Calculated properties

anosovite-type Ta3N5 (+1.5% [001] uniaxial strain) was studied in r²SCAN, where its distance from N to its farthest first-shell neighbor equals 2.266 Å and its average lateral strain equals -0.367 %. Within HSE06+D3, CH3F2NOS (P-1) (+1% biaxial strain in the (100) plane) is found to have a distance from N to its farthest first-shell neighbor of 1.456 Å and an out-of-plane strain normal to (100) of -0.692 %. Within r²SCAN, orthorhombic Al2Ga3InN6 (C222, No. 21) (-1% (001) biaxial strain) is found to have a distance from N to its farthest first-shell neighbor of 2.110 Å and an out-of-plane strain normal to (001) of 1.094 %. Within r2SCAN+D3(BJ), orthorhombic GaAlNBi (Pmn21, No. 31) (+2.4% (010) biaxial strain) is found to have a distance from N to its farthest first-shell neighbor of 2.010 Å and an out-of-plane strain normal to (010) of -1.623 %. C2H12Ga2N2 (P21/c) (at 2 GPa) was studied in HSE06+D3, where its distance from N to its farthest first-shell neighbor equals 1.020 Å and its relative volume variation equals -13.00 %. orthorhombic MgSiN2 (Pna21) (+1.6% uniaxial strain along [001]) was studied in HSE06, where its distance from N to its farthest first-shell neighbor equals 1.754 Å and its average lateral strain equals -0.314 %. Within r²SCAN, orthorhombic La3MgN (Pmmm, No. 47) (-2% (010) biaxial strain) is found to have a distance from N to its farthest first-shell neighbor of 2.620 Å and an out-of-plane strain normal to (010) of 1.326 %. Within r2SCAN+D3(BJ), monoclinic C2H4N2S2 (P21/c, No. 14) (pressure: 2 GPa) is found to have a distance from N to its farthest first-shell neighbor of 1.032 Å and a relative volume variation of -10.61 %. triclinic C12H14Cl4N4O2Pt (P-1, No. 2) (pressure: 4.5 GPa) was studied in r2SCAN+D3(BJ), where its distance from N to its farthest first-shell neighbor equals 1.027 Å and its relative volume variation equals -15.04 %. triclinic C7H9NO2Se (P1, No. 1) (+1.2% [001] uniaxial strain) was studied in HSE06+D3, where its distance from N to its farthest first-shell neighbor equals 1.026 Å and its average lateral strain equals -0.213 %. C7H6FN3O4S2 (P1) (+2.4% biaxial strain in the (001) plane) was studied in HSE06+D3, where its distance from N to its farthest first-shell neighbor equals 1.295 Å. triclinic C6H6N4O2 (P-1, No. 2) (pressure: 2 GPa) was studied in HSE06+D3, where its distance from N to its farthest first-shell neighbor equals 1.332 Å and its relative volume variation equals -8.314 %. Within HSE06+D3, monoclinic C3Cl3N3 (C2/c, No. 15) (pressure: 4 GPa) is found to have a distance from N to its farthest first-shell neighbor of 1.323 Å and a relative volume variation of -20.16 %. Within r²SCAN, orthorhombic Sc3Ga2InN6 (Amm2, No. 38) (-1% (001) biaxial strain) is found to have a distance from N to its farthest first-shell neighbor of 2.264 Å and an out-of-plane strain normal to (001) of 1.044 %. V3WCN2 (Imm2) (-2.4% biaxial strain in the (010) plane) was studied in r²SCAN, where its distance from N to its farthest first-shell neighbor equals 2.091 Å and its out-of-plane strain normal to (010) equals 0.907 %. orthorhombic C10H6N4O4 (Fmmm, No. 69) (pressure: 0.5 GPa) was studied in r2SCAN+D3(BJ), where its distance from N to its farthest first-shell neighbor equals 1.053 Å and its relative volume variation equals -2.466 %.